LaMg<sub>2</sub>Ni<sub>2</sub> (C2/m)
functional: r2SCAN
nearest neighbours (Ni–Ni): 2.38 Å
nearest neighbours (Mg–Ni): 2.67 Å
nearest neighbours (La–Ni): 2.93 Å